Calculated properties

Co₂NiSi₆ [I4/mmm] / GFN1-xTB (tight binding) / volume: 14.0 Å³ per atom
SiSn [P63mc] / GFN1-xTB (tight binding) / volume: 27.5 Å³ per atom
CaLi₉Co₂ [P6/mmm] / DFT-PBEsol / volume: 17.2 Å³ per atom
TiNbAlC [P3̄m1], +2.4% uniaxial strain along [1-100] / DFT (LDA) / volume: 13.9 Å³ per atom